First-principles data

With r2SCAN+rVV10, we obtain for the Co monomer on Ta(110) with a quarter of the first-layer atoms replaced by Pb (remark: the adatom is metastable, as it's lower once it enters or rearranges the surface; functionals disagree on its spin; the added element's arrangement is assumed) a place-exchange energy with a surface atom of -1.197 eV.
With r2SCAN+rVV10, we obtain for an isolated Al adatom on strained Au(111) (in-plane εxx = εyy = −3%) a place-exchange energy with a surface atom of -0.327 eV.
With r2SCAN+rVV10, we obtain for a single Ti adatom on Cu(110) under 3% of biaxial compression (remark: the adatom is metastable, as it's lower once it enters or rearranges the surface) a place-exchange energy with a surface atom of -0.150 eV.
Calculations on a single Al adatom on Ag(100) with r2SCAN+rVV10 yield a place-exchange energy with a surface atom of -0.046 eV.
Calculations on an individual Ge atom on the (211) surface of Mo with r2SCAN+rVV10 (remark: the slab's magnetism may be an artefact) yield a place-exchange energy with a surface atom of 0.865 eV.